First-principles data

β-Si3N4(0001) with surface group densities of 6.0 nm⁻² (OH) and 6.0 nm⁻² (NH), MoO2Cl2 adsorbed on a full inhibitor layer of bis(dimethylamino)dimethylsilane (bound by SiMe2(NMe2)2 + H* → SiC4H12N* + C2H7N; 2.0 per nm²), lateral cell area: 1.50 nm²
functional: r²SCAN+rVV10
remark: the slab has a lower form
nearest-neighbor distance from the molecule's Mo to inhibitor N: 2.39 Å
vertical distance of the precursor's Mo above the undisturbed layer's highest heavy atom: 2.0 Å
net Bader charge on the adsorbed molecule: -0.20 e

OH-terminated amorphous SiO2 (4.1 OH nm⁻²), MoO2Cl2 adsorbed on a full inhibitor layer of benzotriazole (bound by benzotriazole + OH* → C6H4N3* + H2O; 2.1 per nm²), lateral cell area: 1.45 nm²
functional: r²SCAN+rVV10
remark: one patch of a glass that a learned potential made; the slab has a lower form
nearest-neighbor distance from the molecule's Mo to inhibitor N: 2.18 Å
shortest distance from the molecule's O to the surface's Si: 1.85 Å
vertical distance of the precursor's Mo above the undisturbed layer's highest heavy atom: -1.9 Å
net Bader charge on the adsorbed molecule: -0.22 e

hydroxylated m-ZrO2(-111), bridging OH coverage 4.5 nm⁻², MoO2Cl2 adsorbed on a full inhibitor layer of aniline (bound by aniline + OH* → C6H6N* + H2O; 2.3 per nm²), lateral cell area: 1.33 nm²
functional: r²SCAN+rVV10
nearest-neighbor distance from the molecule's Mo to inhibitor N: 2.27 Å
shortest distance from the molecule's O to the surface's Zr: 2.33 Å
shortest distance from the molecule's Mo to the surface's O: 2.07 Å
vertical distance of the precursor's Mo above the undisturbed layer's highest heavy atom: -1.7 Å
net Bader charge on the adsorbed molecule: -0.40 e